Computed values

HgS3TeZn3 [R3m], under uniaxial strain of +1.6% in the [1-100] direction / PBEsol (remark: without LO-TO splitting) / highest optical phonon frequency at Γ 320 cm-1
Y2InCu3O6 [C2/m], at 12 GPa / PBEsol (remark: without LO-TO splitting) / highest optical phonon frequency at Γ 732 cm-1
Al2CuISe3 [Cm], external pressure of 8 GPa / r2SCAN (remark: without LO-TO splitting) / highest optical phonon frequency at Γ 428 cm-1
KNaF2 [R-3m] / PBEsol (remark: without LO-TO splitting) / highest optical phonon frequency at Γ 486 cm-1
B2NP [P3m1], +3% biaxial strain in the (10-10) plane / N12 (remark: without LO-TO splitting) / highest optical phonon frequency at Γ 898 cm-1
CaFeO4 [I41/a] / r2SCAN (remark: without LO-TO splitting) / highest optical phonon frequency at Γ 876 cm-1
Cr2VW [Fm-3m] / PBEsol (remark: without LO-TO splitting) / highest optical phonon frequency at Γ 314 cm-1
Bi2GeIn2 [C2/m], same cell size and shape as In2SnBi2 / PET-OMat-S (machine-learned potential) (remark: without LO-TO splitting) / highest optical phonon frequency at Γ 107 cm-1
ilmenite-type CaO3Sn, (0001) plane strained biaxially by +2%, remaining dimensions unchanged / PBEsol (remark: without LO-TO splitting) / highest optical phonon frequency at Γ 571 cm-1
Cu2HgSSe3Si [Cm] / PET-OMAD-S (machine-learned potential) (remark: without LO-TO splitting) / highest optical phonon frequency at Γ 455 cm-1
HfLaNaO4 [P4/nmm] / r2SCAN+D3(BJ) (remark: without LO-TO splitting) / highest optical phonon frequency at Γ 791 cm-1
AlNiZnZr [P-3m1] / PET-OMat-S (machine-learned potential) (remark: without LO-TO splitting) / highest optical phonon frequency at Γ 309 cm-1
CdO4Zn3 [R3m], biaxial ε_∥ = -0.8%, (11-20) plane / SevenNet-l3i5 (machine-learned potential) (remark: without LO-TO splitting) / highest optical phonon frequency at Γ 553 cm-1
Hg2PbSSe2 [P3m1] / PBEsol (remark: without LO-TO splitting) / highest optical phonon frequency at Γ 259 cm-1
AgGaSc [P-6m2] / PBEsol (remark: without LO-TO splitting) / highest optical phonon frequency at Γ 215 cm-1
Pd2TaV [P4mm] / PET-MAD-S 1.6 (machine-learned potential) (remark: without LO-TO splitting) / highest optical phonon frequency at Γ 253 cm-1
CaSnTe2 [P4/mmm] / SOGGA11 (remark: without LO-TO splitting) / highest optical phonon frequency at Γ 195 cm-1
AlCsInO4Rb [P2/m] / r2SCAN+D3(BJ) (remark: without LO-TO splitting) / highest optical phonon frequency at Γ 547 cm-1
InSiTe2S [C2], at 1 GPa / rVV10 (remark: without LO-TO splitting) / highest optical phonon frequency at Γ 502 cm-1
Cs5K3S2Se2 [Cm] / r2SCAN (remark: without LO-TO splitting) / highest optical phonon frequency at Γ 174 cm-1
Br8HfTh [I-4m2] / PBEsol (remark: without LO-TO splitting) / highest optical phonon frequency at Γ 216 cm-1
Ag2Cl6Zr [R-3], biaxial ε_∥ = -1%, (0001) plane / rVV10 (remark: without LO-TO splitting) / highest optical phonon frequency at Γ 314 cm-1
Au [R-3m] / r2SCAN (remark: without LO-TO splitting) / highest optical phonon frequency at Γ 117 cm-1
Al2As3In2P [R3m], shear strain of +3.38% between the [1-100] and [11-20] directions / GFN1-xTB (tight binding) (remark: without LO-TO splitting) / highest optical phonon frequency at Γ 364 cm-1